CaCd2P2 in P-3m1
functional: DFT (r2SCAN)
mean electron mass: 0.18 m_e

InTeI in P3m1
functional: r2SCAN+rVV10
mean electron mass: 0.18 m_e

silver bismuth ditelluride in R-3m
functional: DFT (r2SCAN)
mean electron mass: 0.17 m_e

cadmium oxyorthosilicate in P-43m
functional: DFT (r2SCAN)
mean electron mass: 0.24 m_e

Tl2Pb2Ge2O7 in P-3m1
functional: DFT (r2SCAN)
mean electron mass: 0.49 m_e

ordered Mg0.5Cd0.5SnO3 in R3
functional: DFT (r2SCAN)
mean electron mass: 0.27 m_e

PdZr2SeS3 in Pm
functional: DFT (r2SCAN)
mean electron mass: 0.68 m_e

WMo2S6 in Cm
functional: r2SCAN+D4
mean electron mass: 0.64 m_e

AgI in P63/mmc
functional: r2SCAN+D4
mean electron mass: 0.16 m_e
experiment: AgI (phase not stated): electron mass = 0.53 m_e (weighted average over directions)

K3Sn2GeSb3 in P3m1
functional: r2SCAN+rVV10
mean electron mass: 0.15 m_e

LaTeCl in P4/nmm
functional: r2SCAN+rVV10
mean electron mass: 0.44 m_e

InSnSeCl in P4/nmm
functional: DFT (r2SCAN)
mean electron mass: 0.26 m_e

ordered Mg0.5Zn0.5GeAs2 in I-4
functional: r2SCAN+rVV10
mean electron mass: 0.09 m_e

Bi3O2S3 in I4/mmm
functional: r2SCAN+rVV10
mean electron mass: 0.24 m_e

alpha-gallium oxide hydroxide in Pnma
functional: DFT (r2SCAN)
mean electron mass: 0.35 m_e

InSiHS in P-3m1
functional: r2SCAN+rVV10
mean electron mass: 0.35 m_e